DFT results

CuAg₇ [P1̄], neutral Cu on the Ag site (Cu_Ag) (site 1 of 4), 24-atom cell, Cu-rich | DFT-LDA (remark: doubtful: it includes the strain energy of another functional's geometry) | defect formation energy: 0.56 eV
BaSrSiO4 [P21/m], neutral Sr vacancy, 28-atom cell, from the pure elements | N12 (remark: doubtful: it includes the strain energy of another functional's geometry) | defect formation energy: 7.97 eV
GaNi₁₄Cr [P4/mmm], neutral Ni monovacancy (V_Ni) (site 3 of 5), 32-atom cell, from the pure elements | r2SCAN meta-GGA | defect formation energy: 1.66 eV
Mg3Au2Zn [P4/mmm], neutral Mg vacancy (next to 4 Au, 6 Mg and 4 Zn), 24-atom cell, from the pure elements | r2SCAN+SOC (remark: doubtful: it includes the strain energy of another functional's geometry) | defect formation energy: 1.17 eV
Al₅Co [I4/mcm], neutral Co self-interstitial (Coᵢ), 24-atom cell, Al-rich | optB86b-vdW (remark: doubtful: it includes the strain energy of another functional's geometry) | defect formation energy: 1.00 eV
W₇V [P4/mmm], neutral W monovacancy (v_W) (site 2 of 4), 32-atom cell, V-rich | r2SCAN meta-GGA | defect formation energy: 4.34 eV
Sn₄Cu₃CaO₁₂ [Im3̄], neutral O monovacancy (V_O), 40-atom cell, from the pure elements | DFT (PBEsol) (remark: doubtful) | defect formation energy: 3.38 eV
VLiN₂ [I4̄2d], neutral vanadium on the Li site, 40-atom cell, from the pure elements | r2SCAN meta-GGA | defect formation energy: 0.22 eV
PtCuPS2 [Cmc21], neutral Ar interstitial, 30-atom cell, from the pure elements | DFT (PBEsol) | defect formation energy: 4.88 eV
Y10Ga3As3 [P-62m], neutral As vacancy, 32-atom cell, from the pure elements | DFT (PBEsol) | defect formation energy: 4.30 eV
Hf2RuAl3 [R-3m], neutral C interstitial, 24-atom cell, from the pure elements | rev-vdW-DF2 (remark: doubtful: it includes the strain energy of another functional's geometry) | defect formation energy: 1.09 eV
ordered Mg₀.₇₅Zn₀.₂₅O [C2/m], neutral Zn self-interstitial (Znᵢ), 32-atom cell, from the pure elements | DFT-LDA (remark: doubtful: it includes the strain energy of another functional's geometry) | defect formation energy: 4.94 eV